Computed values

With DD-PBE0 on HSE06 geometries, we obtain for the Ga_Al–Ti_Al center in 2H-aluminium nitride (charge 0, spin 1/2, about C1 symmetry, nucleus: Al with 4 N at 1.86 to 1.90 Å, 3.17 Å from the atom with the most spin) a ²⁷Al quadrupolar coupling constant of 1.92 MHz and a spin-up minus spin-down electron count in the atom's Voronoi cell of 0.005 electrons. Calculations on a Se_O center in corundum (aluminum(III) oxide) (charge +1, spin 1/2, about C2 symmetry, nucleus: Al with 6 O at 1.85 to 2.04 Å, 4.74 Å from the atom with the most spin, mean of 2 alike) with r2SCAN on HSE06 geometries (remark: this charge is never the stable one) yield a ²⁷Al quadrupolar coupling constant of 3.01 MHz and a spin-up minus spin-down electron count in the atom's Voronoi cell of 0.005 electrons.